{"formula": "MgZn3S3Se (010) surface", "sg": "Cm, #8", "case": "7.8 Å film", "xc": "TPSS", "EA [eV]": 3.28}
{"formula": "Al5InSe4S2", "case": "sheet", "xc": "DFT (r2SCAN)", "remark": "doubtful", "EA [eV]": 3.61}
{"formula": "ordered Sn0.5Ge0.5Se", "sg": "Pmc21, #26", "case": "2D slab, 3 layers", "xc": "HSE06@PBE", "remark": "doubtful", "EA [eV]": 4.14}
{"formula": "GeBi2Te4", "case": "sheet", "xc": "DFT (LDA)", "remark": "doubtful", "EA [eV]": 5.04}
{"formula": "ordered In0.5Ga0.5S", "sg": "R3m, #160", "case": "2D slab, 1 layer", "xc": "DFT (LDA)", "remark": "doubtful", "EA [eV]": 4.32}
{"formula": "Sb4SSe2Te3", "case": "neutral Te-on-Se antisite (6-fold site) in a sheet, 20-atom cell", "xc": "PBE+D3(BJ)", "remark": "doubtful", "EA [eV]": 4.06}
{"formula": "In3Ga2P3As2 (11-20) surface", "sg": "R3m, #160", "case": "4.1 Å film", "xc": "r2SCAN+D3(BJ)", "EA [eV]": 3.59}
{"formula": "Si3CGe2 (100) surface", "sg": "I-4m2, #119", "case": "3.6 Å film", "xc": "DFT (PBE)", "EA [eV]": 4.25}